HSE06 ΔSCF on r2SCAN+rVV10 geometries predicts that a Br atom (in Br2Sb; bonded to Sb; one of 2 alike) of the adsorbed product of the step O-H* + SbBr3 → O-SbBr2* + HBr on SiO2(101) (α-cristobalite, single SiOH: 4.9 nm⁻²) (coverage 0.61 per nm²) (remark: not checked against measurements; the product may have lower forms; less sure, as electrons probably drifted into a level that the hole pulls down) has a Br 3d5/2 binding energy shift relative to Br bonded to Sb in gas-phase SbBr3 of -0.94 eV.